DFT results

1. ordered Ge0.75Si0.25(10-10) (P63mc, hexagonal), 10.3 Å film, hydrogen-capped: DFT-PBEsol distance between the film's outermost nuclei other than H 9.127 Å, shortest distance between two atoms other than H 2.389 Å
2. LaIn3 intermetallic (Pm-3m, cubic), (111) face, 8.3 Å film: DFT-PBE density of states within about 0.2 eV of the Fermi level 0.965 states/eV per atom
3. W2SSe3 (P3m1), neutral Se-on-W antisite (next to 3 S and 3 Se), 24-atom cell, from the pure elements: rev-vdW-DF2 formation energy 5.2 eV
4. Mg3H2Cl4(100) (I4/mmm, tetragonal), 3.6 Å film: revPBE+D3(BJ) ionization potential 7.4 eV
5. half-Heusler TaFeSb, neutral Fe-on-Sb antisite (Fe(Sb)), 24-atom cell: DFT-PBEsol net spin moment of the cell 2.999 μB, largest spin moment on one atom 2.573 μB
6. mercury sulfide (HgS), thin (110)-oriented layer, about 10 Å thick, with Se for the outermost S: DFT-PBEsol ionization potential 5.3 eV
7. MoGeSi (I4mm, tetragonal), neutral Ge-on-Si antisite (Ge(Si)), 27-atom cell, from the pure elements: MACE-MPA-0 (machine-learned potential) formation energy 0.6 eV
8. zirconium tin sulfide (ZrSnS4) (Imma, orthorhombic), Se substituting for S (Se(S)) (next to 1 Sn and 2 Zr), 1 in 16: DFT (LDA) lattice constant a 7.200 Å, lattice constant b 7.137 Å, lattice constant c 10.43 Å, mean distance from the doped site to its 3 nearest neighbours 2.699 Å, change in volume per atom 0.564 %
9. strontium iridium oxide (Sr2Ir3O8) (R-3m, rhombohedral): LAK (remark: doubtful: it includes the strain energy of another functional's geometry) formation energy -1.7 eV per atom
10. In3P2Sb (P3m1, trigonal): PET-OMat-S+D3(BJ) (machine-learned potential) formation energy -0.1 eV per atom
11. Ga2NP (P3m1), (11-20) surface, 3.5 Å film: MACE-MPA-0 (machine-learned potential) surface energy 0.3 J/m²
12. TiB (Pnma), C substituting for B, 1 in 16: DFT-PBE lattice constant a 6.102 Å, lattice constant b 3.035 Å, lattice constant c 4.560 Å, mean distance from the doped site to its 2 nearest neighbours 1.734 Å, change in volume per atom -0.931 %
13. ordered Zr0.5Ti0.5S3 (Pm, monoclinic), freestanding sheet, 1 layer: PBE+D3(BJ) (remark: doubtful) electron affinity 5.2 eV
14. tantalum niobium nitride (Ta2NbN3) (P-6, hexagonal), neutral vacant Ta site (Vac(Ta)) (3-fold site), 36-atom cell: DFT-PBE mean outward shift of the defect site's first shell of neighbours 0.041 Å, largest shift of a host atom 0.042 Å
15. K2Ag8Te3Se3 (Pmm2, orthorhombic), La substituting for K (La(K)) (19-fold site), 1 in 4: WC density of states within about 0.4 eV of the Fermi level 0.222 states/eV per atom
16. W3MoS6Se2 (Cm, monoclinic): PBE+D3(BJ) lattice constant a 11.03 Å, lattice constant b 6.376 Å, lattice constant c 7.155 Å, density 7.684 g/cm³, mean distance to the nearest neighbour 2.424 Å, β of the conventional cell 121.0 °